Computed values

At the PBEsol on HSE06 geometries level, a substitutional Pt atom in c-Si (spin-1/2 center with charge -1 and roughly C1 symmetry) (remark: not the lowest state that a search found; the ground state is unsure) shows a net spin on all the Pt atoms of 0.14 electrons and a net spin on all the Si atoms of 0.86 electrons.

At the B2GP-PLYP-D3(BJ)//ωB97X-D3(BJ) level, gaseous AlH(NCO) (name: hydrido(isocyanato)aluminium) (remark: not checked against measurements) shows a vertical ionization energy of 8.16 eV, an adiabatic ionization energy of 7.26 eV, a vertical electron affinity of 1.11 eV, an adiabatic electron affinity of 1.53 eV and an anion vertical detachment energy of 1.90 eV.

According to ωB97M-V//ωB97X-D3(BJ), the gas-phase dissociative electron attachment e⁻ + SiH(NEt2) → Si(NEt2) + H⁻ (remark: not checked against measurements) has a thermochemical threshold energy at 0 K of 2.51 eV.

At the DD-PBE0 level, an interstitial H2 molecule in amorphous In-Zn oxide (In:Zn = 1:2) (remark: a learned potential made the glass; not checked against measurements) shows a standard deviation over sites beside voids of the lowest single-hop barrier (charge 0, from H2 to one H on metal and a hydroxyl) of 0.09 eV and a standard deviation over sites beside voids of the lowest single-hop barrier (charge 0, H2 moves to another place) of 0.25 eV.

At the RPBE//rev-vdW-DF2 level, Ru(0001) with adsorbed CF3CO (remark: the same calculation in rev-vdW-DF2 missed its lab check) shows a formation energy (against H2O(g), CH4(g), HF(g) and H2(g)) of 5.00 eV.

At the r2SCAN on r2SCAN+rVV10 geometries level, reacted Si2H6 (split into 2 × SiH3 (on Ge)) on clean Ge(100)-p(2×2) surface with asymmetric dimers (coverage 0.78 × 10¹⁴ cm⁻²) (remark: other products may be lower) shows a shift of the vacuum level by the adsorbate (relative to the adsorbate-free surface) of -0.06 eV.

According to scalar-relativistic r2SCAN, the Ni–Hf pair (neutral atoms, isolated) (lowest-energy electronic state found) has an energy of the next electron configuration found above the lowest (0.7 Å apart) of 0.38 eV, an energy of the next electron configuration found above the lowest (0.8 Å apart) of 0.57 eV, an energy of the next electron configuration found above the lowest (0.9 Å apart) of 0.68 eV, an energy of the next electron configuration found above the lowest (1 Å apart) of 0.64 eV, an energy of the next electron configuration found above the lowest (1.1 Å apart) of 0.52 eV and an energy of the next electron configuration found above the lowest (1.2 Å apart) of 0.35 eV.

At the rev-vdW-DF2 level, Ir(111) with adsorbed CH2N shows a net Bader charge on the adsorbate of -0.49 e, a work function change on adsorption (one adsorbate per 1.03 nm²) of -0.51 eV and a highest harmonic wavenumber of the adsorbate of 3094 cm-1.

At the ωB97X-D3(BJ) level, gaseous AlH2(NH3)⁺ (singlet, cation of: amminedihydridoaluminium) shows a Al-H distance (center to ligand) of 1.554 Å, a Al-N distance of 1.994 Å, a H-Al-H angle of 142 degrees and a H-Al-N angle of 109 degrees.

At the r2SCAN+rVV10 level, the reaction N-H* + HfCp2Cl2 → N-Hf(C5H5)Cl2* + CpH (HfCp2Cl2 = dichlorobis(cyclopentadienyl)hafnium) on amorphous Si3N4 with 4.3 NH2 and 4.3 NH per 100 Å² of surface (A = 1.16 nm² per cell) (remark: this method missed its lab check on barriers; a higher saddle may lie on the way; its edge-sharing tetrahedra may be unusually reactive; one patch of a glass that a learned potential made; the slab has a lower form) shows a transition-state energy (relative to the separated reactants) of 0.83 eV.

At the r²SCAN level, an In atom (with a share of the trapped electrons; neighbours O at 2.22, 2.32 and 2.34 Å; nearest metal Zn at 2.77 Å; 4.44 Å from the defect) at interstitial H (charge -1; as a hydroxyl; nearest metals Ga at 2.4 Å, In at 2.5 Å, Zn at 2.5 Å, In at 2.8 Å and In at 2.8 Å) in amorphous InGaZnO4 quenched at 270 K/ps (remark: such values missed their lab check, which had only other elements; a learned potential made the glass; metals trap two of the electrons, and in HSE06 such forms are almost never as stable as charge +1; includes a lasting rearrangement of the glass) shows a quadrupole coupling C_Q of ¹¹⁵In of -312 MHz and a field-gradient asymmetry η of 0.33.

According to HSE, polar o-Hf0.5Zr0.5O2 with 12.5% of the cations replaced by Lu and 3.12% of the O sites left vacant as compensation (fully relaxed (zero stress), one Hf14Zr14Lu4O62 SQS realization, single ferroelectric domain, Voigt axes 1 ∥ long lattice vector and 3 ∥ P counted from fluorite) (remark: not checked against measurements; functionals disagree widely) has a piezoelectric constant d33 of -0.2 pm/V and a piezoelectric constant d33,f of a clamped film (along c) of -0.77 pm/V.